compound & space group & case & method & remark & result \\
\hline
BiSb3Se6(010) surface & P21/m & 8.0 Å film & HSE06 hybrid DFT & - & mean distance to the nearest neighbour 2.609 Å; distance between the film's outermost nuclei 7.481 Å; shortest distance between two atoms 2.558 Å \\
Nb5MoSn2 & P-4m2 & - & DFT (PBEsol) & - & density of states within about 0.4 eV of the Fermi level 0.999 states/eV per atom \\
Y2Pt4CuGe3 & P-4m2 & neutral Pt monovacancy (V_Pt) (site 2 of 3), 30-atom cell & SG4 & - & density of states within about 0.4 eV of the Fermi level 0.540 states/eV per atom \\
TiTaIr2(110) surface & P4/mmm & 10.2 Å film & DFT (PBEsol) & - & work function 4.55 eV \\
barium metatantalate (BaTa2O6) & C2/m & W substituting for Ta (W_Ta), 1 in 12 & HSE06 hybrid DFT & - & substitution energy 3.84 eV \\
diamond cubic silicon(311) surface & - & 6.6 Å film, hydrogen-capped & DFT-LDA & - & ionization energy 5.30 eV \\
VZn2Ga & P4/mmm & - & r²SCAN+SOC & - & volume 13.7 Å³ per atom \\
KMnSbI6 & P312 & (11-20) surface, 11.3 Å film & HISS & - & theoretical band gap 3.13 eV \\
HfZrBi(110) surface & I4mm & 10.6 Å film & HISS & - & density of states within about 0.2 eV of the Fermi level 0.684 states/eV per atom \\
Nb2WTiC4 & R3m & neutral Ti-on-W antisite defect (Ti_W), 32-atom cell & HISS & - & density of states within about 0.4 eV of the Fermi level 0.238 states/eV per atom \\
Cs2KI3 & - & (11-20)-cut slab, about 10 Å thick ({110} on the underlying cubic axes), with Na for the outermost Cs & r2SCAN meta-GGA & - & electron affinity 2.08 eV \\
K2Ag2TiSe4 & C222 & neutral Ti monovacancy (V_Ti), 36-atom cell & DFT (PBEsol) & doubtful: the moment doesn't fit the electron count, so bands are partly filled on this k-mesh & net spin moment of the cell 2.363 μB; largest spin moment on one atom 0.308 μB \\
FePd3Cu & Cmcm & - & PET-OMat-S (machine-learned potential) & - & volume 14.1 Å³ per atom \\
ZrCo2P2 & I4/mmm & (100) surface, 7.3 Å film & r2SCAN meta-GGA & doubtful: it includes the strain energy of another functional's geometry & surface energy 2.12 J/m² \\
WAl5 & P6322 & - & v2-sregTM & - & density of states within about 0.4 eV of the Fermi level 0.183 states/eV per atom \\
aluminum arsenide (AlAs) & P42/mnm & Si substituting for As (Si_As), 1 in 16 & optB88-vdW & doubtful: it includes the strain energy of another functional's geometry & substitution energy 2.00 eV \\
YFe6Ga6 & Immm & neutral Fe monovacancy (V_Fe) (site 1 of 2), 26-atom cell & DFT (PBEsol) & - & density of states within about 0.4 eV of the Fermi level 0.650 states/eV per atom; spin polarisation near the Fermi level -21.40 %; net spin moment of the cell 18.56 μB; largest spin moment on one atom 1.915 μB \\
thallium aluminum molybdate (TlAlMo2O8) & P-3m1 & (10-10) surface plane, 4.8 Å film & DFT (PBEsol) & - & work function 4.65 eV \\
Co3AuSn2 & P-3m1 & - & DFT (PBEsol) & - & magnetic moment 0.31 μB per atom \\
Al2BP2As & P3m1 & - & DFT (PBEsol) & without LO-TO splitting & highest zone-center phonon 694 cm⁻¹ \\
Nb4FeP & P4/mcc & - & OFR2 & - & density of states within about 0.4 eV of the Fermi level 0.952 states/eV per atom \\
Lu6Al2N & Fm-3m & - & r²SCAN+SOC & - & volume 22.0 Å³ per atom \\
V4W3Cr(110) surface & P4/mmm & 6.4 Å film & HSE06 hybrid DFT & - & theoretical band gap 0.00 eV \\
MgZn5S3Se3 & Cm & neutral Se monovacancy (V_Se) (site 1 of 3), 36-atom cell, from the pure elements & r²SCAN+SOC & doubtful: it includes the strain energy of another functional's geometry & formation energy 4.02 eV \\